Calculated properties

| Compound | Symmetry | Method | Mean atomic volume [Å^3/atom] |
|---|---|---|---|
| U2Se4S | P4_2/nmc | r²SCAN | 23 |